Calculated properties

crystal, case, theory, result
first transition state in the aqueous cleavage of the Si-N bond of Si(NHSiH3)2(OH)-NHSiH3 (a cluster model of silicon nitride) by water (helped by acetic acid), "3 further explicit waters, etchant at 1 mol/L, associative path; at this point: Si-O forms and H transfer", ωB97M-V/SMD//B3LYP-D4, Wiberg bond order between the central Si and the leaving N 0.50; IAO atomic charge at the Si centre 1.77 e; leaving-nitrogen IAO charge -0.94 e; Si-O WBO (bond being formed) 0.21
Si(NHSiH3)(NH2)2-NH2 cluster (model of silicon nitride) at the second transition state of aqueous Si-N cleavage by H3PO4 with H3O⁺, "3 further explicit waters, etchant at 1 mol/L, its parts already together, associative path; at this point: Si-N breaks", ωB97M-V/SMD//B3LYP-D4, Wiberg bond order between the central Si and the leaving N 0.09; IAO atomic charge at the Si centre 1.82 e; leaving-nitrogen IAO charge -0.87 e
"initial intermediate in the scission of the Si-N bond of SiF3-NHSiH3, a molecular model of silicon nitride, by HF(aq)", "1 further explicit water, etchant at 1 mol/L, associative path; at this point: adduct", ωB97M-V/SMD//B3LYP-D4, Wiberg bond order between the central Si and the leaving N 0.80; IAO atomic charge at the Si centre 2.00 e; leaving-nitrogen IAO charge -1.20 e
second intermediate in the aqueous cleavage of the Si-N bond of Si(NHSiH3)(NH2)2-NHSiH3 (a cluster model of silicon nitride) by F⁻ with NH4⁺, "3 further explicit waters, etchant at 1 mol/L, its parts already together, associative path; at this point: adduct", ωB97M-V/SMD//B3LYP-D4, Wiberg bond order between the central Si and the leaving N 0.39; IAO atomic charge at the Si centre 1.76 e; leaving-nitrogen IAO charge -0.95 e; Wiberg index of the Si–F bond just formed 0.47
third intermediate in the aqueous cleavage of the Si-N bond of Si(NH2)2(OH)-NH2 (a cluster model of silicon nitride) by F⁻, "3 further explicit waters, etchant at 1 mol/L, associative path; at this point: adduct", ωB97M-V/SMD//B3LYP-D4, Wiberg bond order between the central Si and the leaving N 0.73; IAO atomic charge at the Si centre 1.80 e; leaving-nitrogen IAO charge -1.02 e; Wiberg index of the Si–F bond just formed 0.48
"third intermediate (INT3) in the aqueous cleavage of the Si-N bond of Si(OH)3-NH2, a silicon nitride cluster model, by the OH⁻ anion", "2 further explicit waters, etchant at 1 mol/L, associative path; at this point: adduct", ωB97M-V/SMD//B3LYP-D4, Wiberg bond order between the central Si and the leaving N 0.34; IAO atomic charge at the Si centre 1.82 e; leaving-nitrogen IAO charge -0.76 e
the intermediate in the aqueous cleavage of the Si-N bond of Si(CH2SiH3)(OH)2-NHSiH3 (a cluster model of SiCN) by HF with HCl, "3 further explicit waters, etchant at 1 mol/L, its parts already together, associative path; at this point: adduct", ωB97M-V/SMD//B3LYP-D4, Wiberg bond order between the central Si and the leaving N 0.36; IAO atomic charge at the Si centre 1.80 e; leaving-nitrogen IAO charge -0.95 e; Wiberg index of the Si–F bond just formed 0.51
fourth transition state in the aqueous cleavage of the Si-N bond of Si(CH3)(NH2)2-NHSiH3 (a cluster model of SiCN) by water (helped by NH3), "3 further explicit waters, etchant at 1 mol/L, associative path; at this point: H transfer", ωB97M-V/SMD//B3LYP-D4, Wiberg bond order between the central Si and the leaving N 0.41; IAO atomic charge at the Si centre 1.66 e; leaving-nitrogen IAO charge -0.95 e